Computed values

According to DFT-r2SCAN, an Al vacancy near the Si$_{3}$N$_{4}$/polar-Al$_{0.25}$Ga$_{0.75}$N interfaces (3.2 Å into the Al0.25Ga0.75N from interface 1, the metal face, (0001), of Al0.25Ga0.75N against Si3N4, at a site bonded to 4 N, Fermi level at the VBM of Al0.25Ga0.75N, against fcc Al) (remark: one site in one model; the defect moves or rebonds away from this site; not checked against measurements) has an E$_{f}$ (q = -1) of 10.00 eV and an E$_{f}$ (q = -2) of 11.36 eV.

According to r2SCAN+rVV10, tetragonal (P42/nmc) Hf0.5Zr0.5O2 with Mg on 3.12% of the cation sites and Ta on 6.25% of the cation sites (stress-free, one quasi-random Zr15Hf14Ta2MgO64 cell) (remark: this method missed its lab check; the tetragonal cell is distorted, and is tetragonal only on average) has an energy above the polar orthorhombic phase (Pca2_1) of 47.6 meV per formula unit.

At the PBEsol ΔSCF on r2SCAN+rVV10 geometries level, a C atom (in C4H10AlO; bonded to 3 H and C; one of 2 alike) of the adsorbed product of the step O-H* + AlMe2(OiPr) → O-AlMe(OiPr)* + CH4 on hexagonal La$_{2}$O$_{3}$(0001) hydroxylated to 10.0 OH groups/nm² (coverage 0.83 per nm²) (remark: its lab check passed, but had no case like this; one of several forms of this termination; the surface is metastable, as it has a lower form; the product may have lower forms; a little less sure, as it converged slowly) shows a C 1s BE (vs. E$_{vac}$ of the adsorbate-free surface, one-point calibration to experiment) of 288.96 eV.

At the DD-PBE0 on HSE06 geometries level, C$_{Al}$-Zn$_{Al}$ in sapphire (aluminum oxide) (charge +3, spin 3/2, about C3 symmetry, nucleus: Al with 6 O at 1.81 to 1.98 Å, 1.94 Å from the atom with the most spin, mean of 3 alike) (remark: a state with opposed spins is lower; the ground state is unsure; the isotropic part lacks core polarization) shows an isotropic component of the aluminum-27 hyperfine interaction of -6.36 MHz and a ²⁷Al dipolar hyperfine coupling b (A$_{∥}$ = a$_{iso}$ + 2b) of 0.52 MHz.

According to HSE06 ΔSCF on r2SCAN geometries, an O atom (of a hydroxyl; neighbours Ga at 1.89 Å (which has 5 O), In at 2.27 Å (5 O); H at 0.973 Å; 0.97 Å from the defect) at interstitial H (charge -1; as a hydroxyl; nearest metals Ga at 2.4 Å, Ga at 2.5 Å, In at 2.6 Å, In at 2.7 Å and Zn at 3.2 Å) in amorphous mixed oxide of indium, gallium and zinc in the atomic proportions 3:1:2 (remark: a learned potential made the glass; it may ionize in a larger cell; metals trap two of the electrons, and in HSE06 such forms are almost never as stable as charge +1; without the cell's charged background, about 0.2 eV higher per unit of positive charge) has a XPS chemical shift ΔE$_{b}$ of the O 1s level relative to its mean in the defect-free film of 1.44 eV.

According to transition-state theory with Eckart tunneling on ωB97M-V//ωB97X-D3(BJ), the gas-phase addition W((CH3)3CN)2(N(CH3)2)2 + H2 → WH((CH3)3CNH)((CH3)3CN)(N(CH3)2)2 (remark: not checked against measurements; may be far slower at low pressure) has a decadic logarithm of the reaction rate constant in cm³ per molecule per second at 100 °C in the high-pressure limit of -33.3, a decadic logarithm of the reaction rate constant in cm³ per molecule per second at 200 °C in the high-pressure limit of -29.2, a decadic logarithm of the reaction rate constant in cm³ per molecule per second at 300 °C in the high-pressure limit of -26.3 and a decadic logarithm of the reaction rate constant in cm³ per molecule per second at 400 °C in the high-pressure limit of -24.3.

According to DFT-HSE06, Zn$_{Y}$ in cubic yttria in Ia$\bar{3}$, no. 206 (on the Y site with 6 O neighbours at a mean 2.28 Å, net spin 1 μB at charge -2 and 0 μB at charge -3) (remark: it has rearranged away from the named sites; one charge is never the lowest (negative U); such energies were too low in their lab check) has a vertical photoionisation energy for electron release from charge state -3 of 1.98 eV.

At the DFT-PBEsol level, silicon carbide in F$\bar{4}$3m, no. 216 (under a constant hydrostatic pressure of 4 GPa, in tension along [100], other stresses relaxed, stress and strain counted from the hydrostatic state) shows a σ$_{true}$ at 1% tensile strain of 3.28 GPa, a σ$_{true}$ at 2.5% tensile strain of 8.40 GPa, a σ$_{true}$ at 5% tensile strain of 17.4 GPa, a σ$_{true}$ at 7.5% tensile strain of 26.8 GPa, a σ$_{true}$ at 10% tensile strain of 36.3 GPa and a σ$_{true}$ at 12.5% tensile strain of 45.8 GPa.

At the ωB97M-V/SMD//B3LYP-D4 level, In–N bond cleavage in InF$_{2}$(H$_{2}$O)-NHIn(OH)$_{2}$(H$_{2}$O) (a cluster model of InN) by OH⁻ in aqueous solution (3 further explicit waters, etchant at 1 mol/L, hydrolysis) (remark: this method missed its lab check; includes the metal's uptake of water; the metal may hold too few waters; forms with a further bridge, which can be much lower, were left out) shows a relative Gibbs energy of the pre-reactive complex (25 °C, separated reactants as zero) of -75.9 kJ/mol, a Gibbs free energy of activation for In–N bond cleavage at 25 °C relative to the separated reactants of -13.0 kJ/mol and a ΔG$_{PC}$ relative to isolated reactants (T = 25 °C) of -85.3 kJ/mol.

According to ωB97M-V//ωB97X-D3(BJ), the gas-phase ion-pair formation e⁻ + SbMe2(NEtMe) → SbMe2⁻ + NEtMe⁺ (rearranged) + e⁻ (remark: not checked against measurements) has a thermochemical threshold E$_{th}$(0 K) of 6.54 eV.

At the RPBE//rev-vdW-DF2 level, CH$_{3}$CH$_{2}$OH on I-precovered Mo(110) (5.3 I/nm²) (1.12 nm² cell) (remark: the same calculation in rev-vdW-DF2 missed its lab check on clean surfaces; the layer rearranges into a higher form than its reference, and a lower one may exist) shows an E$_{ad}$ (negative = bound) of 0.12 eV and a ΔΔE_ads vs. clean surface (positive = weaker binding) of 0.26 eV.

According to rev-vdW-DF2, adsorbed HCOO on Ru(10$\bar{1}$5) with preadsorbed C$_{2}$H$_{5}$ at 5.9 per nm² (1.35 nm² cell) (remark: this method missed its lab check on clean surfaces; the layer rearranges into a higher form than its reference, and a lower one may exist; the layer has a lower arrangement that the search missed; the search may have missed a lower arrangement of the layer) has a formation energy E$_{f}$ with respect to gaseous H$_{2}$O, CH$_{4}$ and H$_{2}$ of 0.92 eV and a ΔΔE_ads vs. clean surface (positive = weaker binding) of 0.87 eV.

According to HSE06-D3(BJ)//r2SCAN+rVV10, the etch step (*O)SiF3 + F(g) → *O• + SiF4(g) (F• breaking the last Si-O back bond, from the Si side; once the site has reacted with 2 HF) on amorphous SiO$_{2}$ (4.1 F nm⁻²) (at a site where one Si atom starts bonded to F at 1.56, F at 1.57, F at 1.57, O at 1.60 Å, 1.45 nm² cell) (remark: this method missed its lab check on barriers; no saddle was found; one patch of a glass that a learned potential made; one site of one small amorphous model; semilocal DFT tends to lower or remove radicals' barriers; the surface is metastable, as it has a lower form) has an overall activation barrier including product desorption (maximum energy increase from any state to a subsequent one) of 0.43 eV.

According to DFT-HSE06, N on O's site next to Y on Zr's site in monoclinic ZrO2 in P21/c (charge +3, spin 1/2, on the O site with 3 Zr at a mean 2.09 Å, about C1 symmetry, nucleus: Zr with 7 O at 2.02 to 2.35 Å, 3.15 Å from the atom with the most spin) (remark: the isotropic part is numerically unsure by about 3 MHz; the isotropic part lacks core polarization) has a ⁹¹Zr principal hyperfine coupling constant of smallest magnitude of -11.8 MHz, an intermediate-magnitude principal value of the ⁹¹Zr hyperfine tensor of -12.1 MHz and an A(⁹¹Zr) principal value (largest in magnitude) of -18.6 MHz.

According to r2SCAN+rVV10, the ligand transfer O* + WOF4 → O-WOF3* + F*, which hands F to a top Hf atom (originally bonded to 6 O) on bare monoclinic HfO2(-111) (1.31 nm² cell) (remark: the saddle covers only part of the step; the saddle may be that of another motion) has a Bader charge of the reacting Hf atom in the activated complex of 2.75 e, a Bader charge of the reacting O atom in the activated complex of -1.09 e, a Bader charge of the reacting W atom in the activated complex of 3.18 e and a Bader charge of the reacting F atom in the activated complex of -0.72 e.

At the r2SCAN+rVV10 level, the reaction Zr* + en(g) → Zr(en)* (en = ethylenediamine) at the added Zr atom (originally bonded to 6 F) on β-ZrF$_{4}$(100) bearing one additional ZrF$_{4}$ unit (1.54 nm² cell) (remark: not checked against measurements) shows a reaction energy of the ligand's uptake of -3.25 eV.

At the HSE06 ΔSCF on r2SCAN+rVV10 geometries level, a Hf atom (in a molecule with no bond to the surface; bonded to O and 11 C) of intact adsorbed Hf(MeCp)2Me(OMe) on (0001)-oriented β-Si$_{3}$N$_{4}$ with surface concentrations of 6.0 × 10¹⁴ NH$_{2}$/cm² and 6.0 × 10¹⁴ NH/cm² (coverage 0.67 per nm²) (remark: not checked against measurements; less sure for a transition metal in a compound) shows a core-level Hf 4f7/2 binding-energy shift (relative to Hf bonded to O and 11 C in gaseous Hf(MeCp)2Me(OMe)) of -0.97 eV.

According to DFT-HSE06, an As dangling bond (backed by two Ga and one In) with Se in place of the As near the interface of Al2O3 on In0.5Ga0.5As(110) (0.6 Å into the In0.5Ga0.5As from interface 1, the upper (110) face of In0.5Ga0.5As against Al2O3) (remark: one site in one model; shallow levels aren't counted) has a stable charge state across the In$_{0.5}$Ga$_{0.5}$As band gap of 0.00 e.

According to r2SCAN+rVV10, Ba in place of Al at the 180° domain wall on (11-20) in wurtzite AlN (the armchair inversion boundary, charge -1, one defect per 107 Å² of wall) (remark: not checked against measurements; uncorrected for its images' field, which can attract the wall) has an energy difference between the two domains (absolute value) of 0.000 eV.

According to rev-vdW-DF2, an ordered monolayer of the sulfonic acid C8H18O3S (R-SO3H → RSO3* + H*, R = octyl, H* on a surface anion) on clean (10$\bar{1}$0) facet of AlN (3.24 molecules per nm², 1 per cell) has a number of gauche defects in the chains of 0 per cell, a number of adsorbate–surface bonds averaged over the molecules of 2 per molecule and an average adsorbate–substrate bond length d(O–Al) of 1.89 Å.

According to optB86b-vdW on r2SCAN geometries, Ni on Zr's site in ZrSi2 in Cmcm (remark: not checked against measurements) has a dissolution energy of Ni with elemental bulk Ni and Zr as reference states of 2.79 eV.

At the DFT-HSE06 level, a single O vacancy in the near-interface region of an amorphous Al$_{2}$O$_{3}$/($\bar{2}$01)-oriented β-Ga$_{2}$O$_{3}$ structure (5.0 Å into the amorphous Al2O3 from interface 1) (remark: one site in one model; one charge is only metastable; a lower structure may be missing; this method missed its lab check) shows a Fermi-level position of the +2/+1 charge-state crossover above the β-Ga$_{2}$O$_{3}$ VBM of 4.99 eV and a Fermi-level position of the +2/0 charge-state crossover above the β-Ga$_{2}$O$_{3}$ VBM of 4.53 eV.

At the DFT-HSE06 level, vacancy-assisted diffusion of substitutional hafnium on germanium sites in rutile germania (path: the lowest for long-range travel along one line, charge -4) (remark: a rival form or path lies close; not checked against measurements) shows a migration volume (positive if pressure raises the barrier) of 1.5 Å3, a rate of change of the diffusion barrier with equibiaxial tensile strain in the (001) plane of 85 meV/%, a min. dE_m/dε over orientations (uniaxial stress ∥ [100], tensile ε > 0) of -21 meV/% and a maximum strain derivative of the migration barrier over orientations, uniaxial stress along [100] (tensile strain positive) of 68 meV/%.

At the DFT-HSE06 level, Ga$_{Mg}$-Vac$_{Mg}$ in B1 magnesium oxide (charge +2, spin 3/2, about C2v symmetry, nucleus: O with 6 Mg at 2.07 to 2.16 Å, 2.93 Å from the atom with the most spin, mean of 4 alike) shows an a$_{iso}$(¹⁷O) of -0.82 MHz, a ¹⁷O anisotropic HFCC A$_{aniso}$ (A∥ = A$_{iso}$ + 2A_aniso) of -1.94 MHz, a ¹⁷O C$_{Q}$ of -0.78 MHz, a η$_{EFG}$ of 0.45, a ∫(ρ↑ − ρ↓) dV over the atom's Voronoi cell of 0.032 electrons and a PAW-sphere s spin population of the atom of 0.001 electrons.